{"compound": "monoclinic SrPd2F6", "space_group": "C2/m", "method": "r2SCAN with spin–orbit coupling", "valence spin splitting [meV]": 0.00, "valence spin splitting coefficient α [eV Å]": 0.00, "conduction spin splitting [meV]": 0.00, "conduction spin splitting coefficient α [eV Å]": 0.00}